Computed values

EAM (force field) gives CuCo₂Zr₃ in P4/mmm a Hill shear modulus of 43.31 GPa, a VRH Young's modulus of 116.6 GPa, an elastic constant C11 of 151.8 GPa, an elastic constant C12 of 113.1 GPa, an elastic constant C13 of 113.1 GPa and an elastic constant C33 of 151.1 GPa.
SevenNet-l3i5 (machine-learned potential) predicts that BiCu₃Se₄ in Pmn2₁ has a Hill shear modulus of 9.71 GPa, a VRH Young's modulus of 27.58 GPa, a Poisson's ratio νH in the Hill approximation of 0.420, an isotropic aggregate VP of 3.370 km s⁻¹, a polycrystalline transverse sound velocity of 1.250 km s⁻¹ and a Debye temperature from elastic constants of 146.7 K.
MACE-MPA-0 (machine-learned potential) predicts that Hg₂Ba₄As₃P in Cm has a Hill shear modulus of 16.62 GPa, a VRH Young's modulus of 42.63 GPa, a highest zone-center phonon frequency of the computed cell of 206.2 cm⁻¹, an enthalpy of mixing ΔH_mix from the Cmc21 end members Ba₂HgAs₂ and Ba₂HgP₂ of -0.441 meV per atom, a Poisson's ratio νH in the Hill approximation of 0.282 and an isotropic aggregate VP of 3.006 km s⁻¹.
GGA-PBEsol predicts that ZrInAgTe₃ in P2₁/m has a Hill shear modulus of 19.04 GPa, a VRH Young's modulus of 47.84 GPa, a Poisson's ratio νH in the Hill approximation of 0.256, an isotropic aggregate VP of 2.904 km s⁻¹, a polycrystalline transverse sound velocity of 1.662 km s⁻¹ and a Debye temperature from elastic constants of 181.1 K.
In experiments on CdSe (P63mc), the shear modulus is 15.3 GPa and the Young's modulus is 50 GPa. GAM gives CdSe in P42/mnm a Hill shear modulus of 11.68 GPa, a VRH Young's modulus of 31.58 GPa, an elastic constant C11 of 46.17 GPa, an elastic constant C12 of 26.82 GPa, an elastic constant C13 of 28.19 GPa and an elastic constant C33 of 64.61 GPa.
MACE-MPA-0 (machine-learned potential) gives BiHfSr₂O₆ in P2₁/c a Hill shear modulus of 66.40 GPa, a VRH Young's modulus of 169.6 GPa, a Poisson's ratio νH in the Hill approximation of 0.277, an isotropic aggregate VP of 5.423 km s⁻¹, a polycrystalline transverse sound velocity of 3.013 km s⁻¹ and a Debye temperature from elastic constants of 405.5 K.
PET-MAD-S 1.6 (machine-learned potential) predicts that Al₂GaCuIr₂Ti₃ in Amm2 has a Hill shear modulus of 85.42 GPa, a VRH Young's modulus of 215.3 GPa, a Poisson's ratio νH in the Hill approximation of 0.260, an isotropic aggregate VP of 5.458 km s⁻¹, a polycrystalline transverse sound velocity of 3.106 km s⁻¹ and a Debye temperature from elastic constants of 417.7 K.
MACE-MPA-0 (machine-learned potential) predicts that Al₆ScZr in Fm3̄m has a Hill shear modulus of 61.72 GPa, a VRH Young's modulus of 153.1 GPa, a highest zone-center phonon frequency of the computed cell of 349.9 cm⁻¹, an enthalpy of mixing ΔH_mix from the Pm3̄m end members ScAl₃ and ZrAl₃ of -0.267 meV per atom, a Poisson's ratio νH in the Hill approximation of 0.240 and an isotropic aggregate VP of 7.097 km s⁻¹.